With DD-r2SCAN, we obtain for B replacing Si adjacent to C replacing N in β-Si$_3$N$_4$ (at the N site with 3 Si neighbors (average distance 1.73 Å), spin moment 0 μB in the +2 charge state and 1 μB in the +1 charge state) (remark: such values missed their lab check) an energy released on relaxing charge state +2 from the equilibrium geometry of charge state +1 to its own of 1.05 eV, a Huang–Rhys factor in charge state +2, starting from the geometry of charge state +1 of 27, an effective phonon energy ħΩ in charge state +2, along the +2/+1 configuration coordinate of 33 meV, an energy released on relaxing charge state +1 from the equilibrium geometry of charge state +2 to its own of 2.20 eV, a Huang–Rhys factor in charge state +1, starting from the geometry of charge state +2 of 37 and an effective phonon energy ħΩ in charge state +1, along the +2/+1 configuration coordinate of 57 meV.

Calculations on an O atom (bonded to 4 Zn; to 1 In and 2 Zn without the defect; 2.80 Å from the defect) at interstitial H (charge -1; as a hydroxyl; nearest metals Zn at 2.2 Å, Zn at 2.4 Å, Zn at 2.5 Å, In at 2.7 Å and In at 2.7 Å) in amorphous In-Zn oxide (In:Zn = 1:2) with HSE06 on r2SCAN geometries (remark: such values missed their lab check; a learned potential made the glass; metals trap two of the electrons, and in HSE06 such forms are almost never as stable as charge +1; includes a lasting rearrangement of the glass) yield a ¹⁷O QCC (C_Q) of 2.62 MHz.

With HSE, we obtain for Zn replacing Zr in monoclinic ZrO$_2$ (charge -1, spin 1/2, about C1 symmetry, nucleus: Zr with 7 O at 2.08 to 2.20 Å, 2.08 Å from the atom with the most spin) (remark: this charge is never the stable one; the isotropic part is numerically unsure by about 3 MHz; the isotropic part lacks core polarization) an isotropic ⁹¹Zr HFCC of 13.4 MHz.

Calculations on diffusion of the $\mathrm{Ru_{Nb}}$-$\mathrm{V_{Nb}}$ complex in body-centered cubic Nb (path: the lowest for long-range travel) with RPBE (remark: an unconfirmed saddle; the same calculation in PBEsol missed its lab check) yield an activation volume for migration (positive when the barrier increases with pressure) of 1.3 Å3, a strain derivative of the migration barrier for biaxial strain in the (110) plane (tensile positive), minimum over orientations of -39 meV/%, a dE_m/dε for in-plane biaxial strain, (110) plane (ε > 0 in tension, max. over orientations) of 25 meV/% and a strain derivative of the migration barrier for uniaxial stress along [100] (tensile strain positive) of -4 meV/%.

Calculations on the reaction Zr(N(CH3)2)4(g) + 3/2 [Al(N(CH3)2)3]2(g) → ZrAl3(s) + 13 CH3NCH2(g) + 13/2 H2(g) with RPBE//rev-vdW-DF2 (remark: this method missed its lab check, putting depositions too far uphill) yield an electronic energy of reaction of 15.51 eV, a free energy change of the reaction at 200 °C, 1 bar of each gas of 0.91 eV, a free energy change of the reaction at 300 °C, 1 bar of each gas of -1.64 eV and a free energy change of the reaction at 400 °C, 1 bar of each gas of -4.20 eV.

Calculations on a free-standing 0.87 nm thick (111) film of TiSi2 [Fddd] (with a the shortest axis and c the longest, 14 atomic layers, both faces Si-terminated and cut 0.28 Å above the next Si layer, with 4.4 O atoms/nm² adsorbed in an ordered layer on the top face) with RPBE on rescaled r2SCAN geometries (remark: this method missed its lab check on elements' work functions; partly reconstructed from the ideal cut) yield an electron work function W, mean of the top and bottom sides of 4.96 eV.

With r²SCAN, we obtain for an O atom (neighbours Ga at 1.83 Å (which has 4 O), Ga at 1.85 Å (4 O), Ga at 1.86 Å (5 O); 2.79 Å from the defect) at an O vacancy (charge +2; the missing O was bonded to 2 Ga; nearest metals Ga at 2.5 Å, Ga at 2.9 Å, Ga at 3.2 Å, Ga at 3.4 Å and Ga at 3.6 Å) in glassy Ga$_2$O$_3$ (remark: such values missed their lab check; a learned potential made the glass; includes a lasting rearrangement of the glass) a ¹⁷O QCC (C_Q) of 6.53 MHz and an electric field gradient asymmetry parameter of 0.36.

Calculations on gaseous LaCl2(NiPr2) (name: dichloro(diisopropylamido)lanthanum) with G0W0@ωB97X-D3(BJ)//ωB97X-D3(BJ) (remark: not checked against measurements) yield a vertical ionization energy from occupied level 19 (counted from the HOMO, degenerate levels as one) of 23.0 eV, a vertical ionization energy from occupied level 20 (counted from the HOMO, degenerate levels as one) of 23.3 eV, a vertical ionization energy from occupied level 21 (counted from the HOMO, degenerate levels as one) of 25.4 eV, a vertical ionization energy from occupied level 22 (counted from the HOMO, degenerate levels as one) of 25.8 eV, a vertical ionization energy from occupied level 23 (counted from the HOMO, degenerate levels as one) of 26.3 eV and a vertical ionization energy from occupied level 24 (counted from the HOMO, degenerate levels as one) of 26.5 eV.

With LAK on r2SCAN geometries, we obtain for an O atom (bonded to 3 In and 1 Zn; 3.94 Å from the defect) at an O vacancy holding two H (charge 0; as two H on metals; the missing O was bonded to 2 In, 1 Ga and 1 Zn; nearest metals In at 2.0 Å, In at 2.2 Å, Ga at 2.3 Å, Zn at 2.8 Å and Ga at 3.3 Å) in amorphous In-Ga-Zn oxide (In:Ga:Zn = 3:1:2) (remark: such values missed their lab check; a learned potential made the glass; includes a lasting rearrangement of the glass) a ¹⁷O QCC (C_Q) of 1.42 MHz.

With r²SCAN, we obtain for an In atom (bonded to 5 O; to 6 O without the defect; 3.97 Å from the defect) at interstitial H (charge -1; as H on metal; nearest metals In at 1.8 Å, In at 2.8 Å, Zn at 2.9 Å, Ga at 3.2 Å and In at 3.2 Å) in amorphous oxide with a metal composition of In:Ga:Zn = 10:1:1 (remark: not checked against measurements; a learned potential made the glass; usually not the lowest form at this charge; includes a lasting rearrangement of the glass; without the cell's charged background, about 0.2 eV higher per unit of positive charge; with the core hole its sign may differ) an initial-state contribution to the In 1s binding energy shift from the average over In atoms in the defect-free film of -0.01 eV and an In 1s BE shift (initial state only, same atom, defective minus pristine) of 0.13 eV.

With RPBE//rev-vdW-DF2, we obtain for the reaction Mo((CH3)3CN)2Cl2(g) + 3/2 CH3OH(g) → Mo(s) + 2 CH3C(CH3)NH(g) + 3/2 CO(g) + 2 CH4(g) + 2 HCl(g) (remark: this method missed its lab check, putting depositions too far uphill) an electronic energy of reaction of 2.27 eV, a free energy change of the reaction at 200 °C, 1 bar of each gas of -1.78 eV, a free energy change of the reaction at 300 °C, 1 bar of each gas of -2.51 eV and a free energy change of the reaction at 400 °C, 1 bar of each gas of -3.24 eV.

With ωB97M-V/C-PCM//B3LYP-D4, we obtain for the aqueous oxidation of the Si-Ge bond of SiH(GeH3)2-GeH3 (a cluster model of SiGe) by peracetic acid with HF (3 further explicit waters, etchant at 1 mol/L, its parts already together, one-step oxidation) (remark: this method missed its lab check; the change with temperature is unreliable; ωB97M-V's barriers for Ge and SiGe are far above those from measured etch rates) a log10 of the reaction rate per bond in 1/s from the Eyring equation at 80 °C with the preassociated etchant complex at 1 M of -7.8.

Calculations on H2 adsorbed on Al/Cu-terminated η2-CuAl(001) (axes b < c < a) with r2SCAN+rVV10//rev-vdW-DF2 (remark: the same calculation in rev-vdW-DF2 missed its lab check) yield an adsorption energy, with more negative values meaning stronger binding of -0.05 eV.

Calculations on Os replacing C in HfC [Fm-3m, cubic] with optB86b-vdW on r2SCAN geometries (remark: not checked against measurements) yield a solution energy of Os relative to bulk Os and diamond of 7.80 eV.

Calculations on gaseous LuF2 (name: lutetium difluoride) with binary-encounter-Bethe (BEB) theory on G0W0 levels//ωB97X-D3(BJ) (remark: not checked against measurements) yield a k$_{iz}$ (Maxwellian, T$_e$ = 2 eV) of 4.8e-16 m³/s, a k$_{iz}$ (Maxwellian, T$_e$ = 3 eV) of 2.3e-15 m³/s, a k$_{iz}$ (Maxwellian, T$_e$ = 5 eV) of 1.1e-14 m³/s and a k$_{iz}$ (Maxwellian, T$_e$ = 10 eV) of 4.6e-14 m³/s.

Calculations on In replacing N in TiAlN$_2$ [I4$_1$/amd, tetragonal] (alloy with ordered site occupancies) with RPBE on r2SCAN geometries (remark: not checked against measurements) yield a heat of solution of indium (references: bulk In, N$_2$) of 12.70 eV.